1. GaAuBa2Br8 (P4mm, #99): PBE+D3(BJ) volume 32.0 A^3/atom
2. ordered PtGe0.125Si0.875 (Cm, #8), ε_biax = +1% in the (010) plane: optB88-vdW volume 15.9 A^3/atom